HfAuAl [P$\bar{6}$m2, No. 187], neutral Al-on-Au antisite (Al$_\text{Au}$), 36-atom supercell, referenced to the pure elements
functional: MACE-MPA-0 (machine-learned potential)
E$_f$: 0.50 eV

La$_2$Pd$_3$AlSi$_4$ [P$\bar{4}$m2, No. 115], neutral Si vacancy (V$_\text{Si}$) (site 1 of 3), 40-atom supercell, referenced to the pure elements
functional: PBEsol
E$_f$: 1.71 eV

Sn3Pt2S8Se2 [P3m1], neutral S vacancy (site 3 of 8), 60-atom cell, from the pure elements
functional: r²SCAN+rVV10
remark: doubtful: it includes the strain energy of another functional's geometry
E$_f$: 2.14 eV

Pd7Cu [Fm-3m], neutral Pd vacancy (next to 12 Pd), 32-atom cell, Pd-rich
functional: HSE06
remark: doubtful: it includes the strain energy of another functional's geometry
E$_f$: 1.22 eV

Y$_2$RhGa$_6$ [P$\bar{3}$, No. 147], neutral Rh-on-Ga antisite (Rh$_\text{Ga}$), 27-atom supercell, referenced to the pure elements
functional: PET-MAD-S 1.6 (machine-learned potential)
E$_f$: -0.36 eV

W3VS4Se4 [P3m1], neutral S vacancy (site 2 of 4), 36-atom cell, from the pure elements
functional: HSE06+D3(BJ)
remark: doubtful: it includes the strain energy of another functional's geometry
E$_f$: 2.41 eV

Ag$_3$Al [C2/c, No. 15], neutral Ag vacancy (V$_\text{Ag}$) (next to 9 Ag and 3 Al), Ag-rich limit, 32-atom supercell
functional: LDA
remark: doubtful: it includes the strain energy of another functional's geometry
E$_f$: 1.05 eV

Ru2CuZn9 [P4/mmm], neutral Ru-on-Zn antisite (site 3 of 4), 48-atom cell, from the pure elements
functional: r2SCAN
E$_f$: 1.36 eV

Rb$_2$Mn$_3$Se$_4$ [Ibam, No. 72], neutral Se vacancy (V$_\text{Se}$), 36-atom supercell, referenced to the pure elements
functional: PBEsol
remark: not the ground state
E$_f$: 3.14 eV

Sr$_2$AuAg$_3$Al$_4$ [P$\bar{4}$m2, No. 115], neutral Al vacancy (V$_\text{Al}$) (site 1 of 3), 30-atom supercell, referenced to the pure elements
functional: PET-MAD-S 1.6 (machine-learned potential)
E$_f$: 1.09 eV

Cd$_5$S$_2$Te$_3$ [Imm2, No. 44], neutral Te vacancy (V$_\text{Te}$) (site 1 of 2), 30-atom supercell, referenced to the pure elements
functional: LDA
remark: doubtful: it includes the strain energy of another functional's geometry
E$_f$: 3.01 eV

MgLaNi$_2$Ga$_2$ [P$\bar{3}$m1, No. 164], neutral Mg-on-Ni antisite (Mg$_\text{Ni}$), 24-atom supercell, referenced to the pure elements
functional: HSE06
remark: doubtful: it includes the strain energy of another functional's geometry
E$_f$: 1.06 eV

GaAl$_5$Sb$_6$ [R3, No. 146], neutral H interstitial (H$_\text{i}$), 48-atom supercell, referenced to the pure elements
functional: HSE06
remark: doubtful: it includes the strain energy of another functional's geometry
E$_f$: 1.65 eV

MgAg$_6$Al [P$\bar{6}$m2, No. 187], neutral N interstitial (N$_\text{i}$), 24-atom supercell, referenced to the pure elements
functional: LDA
remark: doubtful: it includes the strain energy of another functional's geometry
E$_f$: 0.01 eV

Sr$_2$Ca$_6$IrPd [Fm$\bar{3}$m, No. 225], neutral Sr vacancy (V$_\text{Sr}$), 30-atom supercell, referenced to the pure elements
functional: PBEsol
E$_f$: 0.83 eV

TaW$_3$S$_5$Se$_3$ [P1, No. 1], neutral Se vacancy (V$_\text{Se}$) (site 1 of 3), 24-atom supercell, referenced to the pure elements
functional: r²SCAN+D3(BJ)-ATM
E$_f$: 3.37 eV

Sr$_4$PbO$_5$ [I4, No. 79], neutral O vacancy (V$_\text{O}$) (5-fold site), 40-atom supercell, referenced to the pure elements
functional: HSE06
E$_f$: 4.25 eV

In3SbSe2 [I4/mmm], neutral Se-on-Sb antisite, 30-atom cell, from the pure elements
functional: r²SCAN+SOC
E$_f$: -0.75 eV

Ta2V3Co [R-3m], neutral V vacancy, 24-atom cell, from the pure elements
functional: rev-vdW-DF2
remark: doubtful: it includes the strain energy of another functional's geometry
E$_f$: 2.54 eV

Zr$_3$TiMoC$_5$ [Cm, No. 8], neutral Mo-on-Zr antisite (Mo$_\text{Zr}$) (site 1 of 3), 30-atom supercell, referenced to the pure elements
functional: r2SCAN
remark: doubtful: it includes the strain energy of another functional's geometry
E$_f$: 2.11 eV

Sc$_2$SnN [P6$_3$/mmc, No. 194], neutral N interstitial (N$_\text{i}$), 32-atom supercell, referenced to the pure elements
functional: LDA
remark: doubtful: it includes the strain energy of another functional's geometry
E$_f$: -0.46 eV

IrInO$_4$ [I4$_1$md, No. 109], neutral In vacancy (V$_\text{In}$), 24-atom supercell, referenced to the pure elements
functional: SevenNet-l3i5 (machine-learned potential)
E$_f$: 5.18 eV

CuTi$_2$O$_5$ [C2/c, No. 15], neutral O vacancy (V$_\text{O}$) (2-fold site), 32-atom supercell, referenced to the pure elements
functional: MACE-MPA-0 (machine-learned potential)
E$_f$: 3.18 eV

Co$_3$NiP$_4$ [Pm, No. 6], neutral Ni vacancy (V$_\text{Ni}$), 32-atom supercell, referenced to the pure elements
functional: LDA
remark: doubtful: it includes the strain energy of another functional's geometry
E$_f$: 1.49 eV

Bi2Sb2Se3Te3, neutral Bi-on-Te antisite (3-fold site) in a sheet, 20-atom cell, from the pure elements
functional: LAK
remark: doubtful: it includes the strain energy of another functional's geometry
E$_f$: 0.64 eV

Rb$_2$KNbO$_4$ [I$\bar{4}$2m, No. 121], neutral H interstitial (H$_\text{i}$), 32-atom supercell, referenced to the pure elements
functional: r²SCAN+D3(BJ)
E$_f$: 1.42 eV

MnGa$_2$SbO$_8$ [Cmmm, No. 65], neutral O vacancy (V$_\text{O}$) (next to 1 Ga, 1 Mn and 1 Sb), 24-atom supercell, referenced to the pure elements
functional: HSE06
remark: doubtful: it includes the strain energy of another functional's geometry
E$_f$: -0.35 eV

Ca$_2$Pt$_3$PdGe$_4$ [P$\bar{4}$m2, No. 115], neutral Ca vacancy (V$_\text{Ca}$), 30-atom supercell, referenced to the pure elements
functional: AM05
remark: doubtful: it includes the strain energy of another functional's geometry
E$_f$: 3.51 eV

Y$_5$SiSe$_5$ [P$\bar{1}$, No. 2], neutral Y vacancy (V$_\text{Y}$) (site 2 of 3), 33-atom supercell, referenced to the pure elements
functional: MACE-MPA-0 (machine-learned potential)
E$_f$: 3.34 eV

SrTaIr [P4/nmm, No. 129], neutral Ta vacancy (V$_\text{Ta}$), 24-atom supercell, referenced to the pure elements
functional: OFR2
remark: doubtful: it includes the strain energy of another functional's geometry
E$_f$: 2.59 eV

Mg$_2$Pd$_5$Au$_5$ [C2/m, No. 12], neutral Au vacancy (V$_\text{Au}$) (next to 3 Au, 2 Mg and 7 Pd), 36-atom supercell, referenced to the pure elements
functional: HSE06
remark: doubtful: it includes the strain energy of another functional's geometry
E$_f$: 1.41 eV

RhNiAl2 [P4/mmm], neutral Rh-on-Al antisite (site 1 of 2), 24-atom cell, from the pure elements
functional: r2SCAN
E$_f$: 1.85 eV